Simulation summary

HISS predicts that an Ar_{i}[0] center in Br6Rb2Zr in I4/m, no. 87 (periodic cell with 36 atoms) has a calculated largest gap near EF of 4.384 eV and a calculated E_LUMO − E_HOMO of 4.384 eV.
When HgSe (F-43m) is measured, the band gap is 0.0 eV (zero-gap material). r2SCAN50 gives cinnabar-type mercury selenide a calculated largest gap near EF of 3.618 eV and a calculated E_LUMO − E_HOMO of 3.618 eV.